Simulation summary

Within DFT (PBE), GeSiN2O (space group Cc) (4 GPa) is found to have a unit-cell parameter a of 9.110 angstrom, a unit-cell parameter b of 5.594 angstrom, a c lattice constant of 4.985 angstrom, a mass per unit volume of 3.784 g/cc, an average nearest-neighbour interatomic distance of 1.709 angstrom and a shortest bond length from Si to its first coordination sphere of 1.644 angstrom.

In6TeSSe4 (space group Cm) was studied in optB88-vdW (remark: doubtful: it includes the strain energy of another functional's geometry), where its ΔH_f equals -0.48 eV/atom.

Within DFT (PBEsol), cubic gallium mononitride is found to have a reciprocal of the direction-averaged inverse hole effective mass of 0.341 m_e. Measurements on GaN (zincblende, wurtzite) find a hole mass of 0.6 m_e (300 K).

Within DFT (r2SCAN), BaAl2SnO6 (space group I-42m) is found to have a reciprocal of the direction-averaged inverse hole effective mass of 1.149 m_e.

Within SCAN, AuCoSn2 (space group P3m1) is found to have a N(E) within ~0.4 eV of E_F of 0.614 states/eV per atom.

ReO3-type tungstic oxide (-4.5% [001] uniaxial strain, lateral dimensions fixed) was studied in vdW-DF-cx (remark: without LO-TO splitting), where its top zone-centre optical mode equals 812 cm^-1.

Within DFT (PBEsol), GaInPSb (space group P3m1) (+2.4% biaxial strain in (0001), no Poisson relaxation) is found to have an average nearest-neighbour interatomic distance of 2.515 angstrom, a shortest bond length from Sb to its first coordination sphere of 2.663 angstrom and a longest Sb–neighbour distance in the first coordination sphere of 2.848 angstrom.

hafnium(IV) telluride (HfTe2) (space group P-3m1) was studied in r2SCAN+rVV10, where its volume per atom equals 30.8 Å^3/atom.

Within rVV10, Ga2BSb3 (space group P3m1) is found to have a N(E) within ~0.2 eV of E_F of 0.050 states/eV per atom.

Within PBE+U, VGaLiO4 (space group C2/c) is found to have a highest spin magnetic moment among all atomic sites of 1.010 μ_B.

MgBe3O4 (space group I-42m) was studied in PBE+D3(BJ), where its ΔH_f equals -2.68 eV/atom.

CdLi2SiSe4 (space group I-4) was studied in DFT (PBE), where its reciprocal of the direction-averaged inverse hole effective mass equals 0.927 m_e.